Calculated properties

Task: estimate the LAK on r2SCAN geometries result for an In atom (bonded to 5 O; 3.44 Å from the defect) at an O vacancy (charge 0; the missing O was bonded to 3 In and 1 Zn; nearest metals In at 1.5 Å, In at 2.0 Å, Zn at 2.8 Å, In at 2.8 Å and In at 3.3 Å) in low-density amorphous structure of InGaZnO4 at 5.24 grams per cubic centimetre (remark: such values missed their lab check, which had only other elements; a learned potential made the glass; the sign means little, as η is near 1).
Answer: ¹¹⁵In nuclear quadrupole coupling constant (C_Q) 81 MHz

Q: What does r2SCAN give for an In atom (with a share of the trapped electrons; neighbours O at 2.07, 2.13, 2.18 and 2.28 Å; nearest metal Ga at 2.70 Å; 1.83 Å from the defect) at an O vacancy (charge 0; the missing O was bonded to 2 In, 1 Ga and 1 Zn; nearest metals Ga at 1.6 Å, In at 1.8 Å, Zn at 2.3 Å, In at 2.7 Å and In at 3.5 Å) in amorphous In-Ga-Zn oxide (In:Ga:Zn = 5:1:6) (remark: such values missed their lab check, which had only other elements; a learned potential made the glass)?
A: The ¹¹⁵In nuclear quadrupole coupling constant (C_Q) is 351 MHz and the electric-field-gradient (EFG) asymmetry η is 0.24.

Q: What does HSE06 on r2SCAN geometries give for an In atom (bonded to 4 O and 1 H; to 5 O without the defect; 2.16 Å from the defect) at an O vacancy holding two H (charge +2; as one H on metal and a hydroxyl; the missing O was bonded to 4 In; nearest metals In at 1.9 Å, In at 2.2 Å, In at 2.3 Å, In at 2.3 Å and Zn at 3.5 Å) in a-InZnO (In:Zn = 1:1) (remark: such values missed their lab check, which had only other elements; a learned potential made the glass)?
A: The ¹¹⁵In nuclear quadrupole coupling constant (C_Q) is -251 MHz.

Task: estimate the r2SCAN with semicore states result for an In atom (bonded to 6 O at 2.07 to 2.41 Å) in In-Ga-Zn oxide (amorphous, 2:1:1 metal atomic ratio) (melt-quench model no. 5, without defects) (remark: such values missed their lab check, which had only other elements; a learned potential made the glass).
Answer: ¹¹⁵In nuclear quadrupole coupling constant (C_Q) 302 MHz